| Compound | Space group | Case | Functional | Remark | Result |
|---|---|---|---|---|---|
| HfVSi | P4/nmm | Ge substituting for Si, 1 in 8 | SCAN | - | electronic density of states near the Fermi level (within about 0.4 eV) 0.455 states/eV per atom |
| TiPtSe3Te | - | iodine on the tellurium site in a sheet, 1 in 6 | DFT-r2SCAN | - | electronic density of states near the Fermi level (within about 0.4 eV) 0.175 states/eV per atom |
| ordered Ga0.8Al0.2P0.4As0.6 | Cm, #8 | germanium on the arsenic site (site 2 of 3), 1 in 9 | DFT (LDA) | - | substitutional energy 1.09 eV |
| ordered In0.5Ga0.5P0.25As0.5Sb0.25 | Pm, #6 | - | DFT-PBE | - | ΔH_mix relative to Ga4PAs2Sb (Pm) and In4PAs2Sb (Pm) 17.88 meV per atom |
| ZnSiN2(11-20) | P3m1, #156 | 7.7 Å film | RPBE | - | electron affinity χ 3.78 eV |
| HfSnO4 | P21/c | (001) surface, 5.3 Å film | DFT-PBEsol | - | γ_surf 1.40 J m⁻² |
| Fe-Ru compound Fe3Ru | Pm-3m, #221 | - | PET-OMat-S (machine-learned potential) | - | bulk modulus K 116 GPa |
| Pt-Ag-Zn compound Pt2AgZn | Pmmm, #47 | under +1% of biaxial strain in the (100) plane ({100} on the underlying tetragonal axes) | DFT-PBEsol | - | unit cell dimension a 2.796 Å; b lattice parameter 3.705 Å; length of lattice vector c 5.815 Å |
| SnSb2Te4 | R-3m, #166 | freestanding sheet, 2 layers | HSE03 | - | calculated smallest direct gap 0.549 eV |
| barium calcium fluoride (BaCa2F6) | Immm, #71 | - | PET-MAD-S 1.6 (machine-learned potential) | - | Hill shear modulus 30.46 GPa; polycrystalline Young's modulus (Hill) 80.47 GPa; Poisson's ratio (Hill) 0.321; longitudinal wave velocity of the polycrystalline aggregate 5.408 km s⁻¹; vt (polycrystal) 2.778 km s⁻¹; θD from the mean sound velocity 371.6 K |
| calcium cadmium fluoride (CaCdF4) | C2/m, #12 | (100) facet, 18.7 Å film | HSE06@PBE | - | calculated smallest direct gap 6.465 eV |
| Ni-Cu-Al compound NiCuAl3 | P-3m1, #164 | gold on the copper site, 1 in 6 | rev-vdW-DF2 | doubtful: it includes the strain energy of another functional's geometry | substitutional energy -0.27 eV |
| hafnium zirconium carbide (Hf2ZrC3) | Immm, #71 | (001) facet, 19.8 Å film | DFT-PBE | - | γ_surf 3.56 J m⁻² |
| zirconium oxide (ZrO2) | P4_2/nmc, #137 | (100) facet, 7.2 Å film | TPSS | - | VBM depth below vacuum 5.84 eV |
| hafnium tungsten nitride (HfW5N6) | P-31m, #162 | neutral vacancy on the tungsten sublattice (site 1 of 3), 36-atom cell, from the pure elements | PET-OMAD-S (machine-learned potential) | - | defect formation enthalpy ΔHf -0.12 eV |
| SnGe2Si5 | Amm2 | - | DFT-PBEsol | - | vt (polycrystal) 3.582 km s⁻¹; θD from the mean sound velocity 420.2 K |
| D022 TaAl3(100) | - | 9.7 Å film | PET-OMat-S (machine-learned potential) | - | γ_surf 1.95 J m⁻² |
| MgCd3O4 | Amm2 | (010) surface, 8.7 Å film | DFT-PBEsol | - | γ_surf 2.04 J m⁻² |
| ordered Hf0.25Zr0.75O2 | Pmm2, #25 | neutral vacancy on the oxygen sublattice (site 5 of 6), 24-atom cell | HSE06@PBE | - | calculated largest spacing between adjacent energy levels near the Fermi level 3.470 eV; calculated energy gap between occupied and unoccupied states 1.965 eV |
| Al2NP(11-20) | P3m1, #156 | 3.5 Å film | DFT-HSE06 | - | electron affinity χ 2.78 eV |
| ZrTiSi2 | Pmn21 | - | SevenNet-l3i5 (machine-learned potential) | - | lowest zone-centre optic mode frequency (negative when imaginary) 141.6 cm-1 |
| RbO3Cl(11-20) | R3m, #160 | 12.1 Å film | HSE06@PBE | - | calculated smallest direct gap 6.728 eV |
| NiTeSe(11-20) | P3m1, #156 | 3.7 Å film | DFT-r2SCAN | - | γ_surf 0.38 J m⁻² |
| WSiC2 | P3m1, #156 | - | DFT-PBE | - | lowest zone-centre optic mode frequency (negative when imaginary) 150.2 cm-1 |
| NaBaCeAsO6 | F-43m, #216 | neutral sodium on the cerium site, 40-atom cell, from the pure elements | DFT-PBEsol | - | defect formation enthalpy ΔHf 9.49 eV |
| Hg2P3Cl | C2/c, #15 | - | DFT-PBEsol | - | atomic volume 21.6 A^3/atom |
| ordered Zr0.5Ti0.5O2(100) | Pmma, #51 | 5.8 Å film | PET-OMAD-S (machine-learned potential) | - | γ_surf 0.86 J m⁻² |
| Pt3SeS5 | - | freestanding sheet | DFT-r2SCAN | doubtful | electron affinity χ 4.75 eV |
| ordered Bi2S0.5Se2.5 | C2/m, #12 | freestanding sheet, 2 layers | PET-OMat-S+D3(BJ) (machine-learned potential) | - | cleavage energy 0.35 J m⁻² |
| CsHClF | Ima2 | O substituting for Cl, 1 in 8 | DFT-PBEsol | doubtful | highest spin magnetic moment among all atomic sites 0.287 μB |
| HfVSi4 | Amm2 | - | DFT-PBE | - | calculated bandgap energy 0.00 eV |
| ordered Hf0.75Zr0.125Ti0.125N | Fm-3m, #225 | - | DFT-PBE | - | ρ_calc 11.95 g/cm3; mean NN distance 2.238 Å; unit cell dimension a 9.024 Å; mean nearest-neighbour (NN) distance of zirconium for a coordination number of 6 2.304 Å; mean nearest-neighbour (NN) distance of titanium for a coordination number of 6 2.208 Å |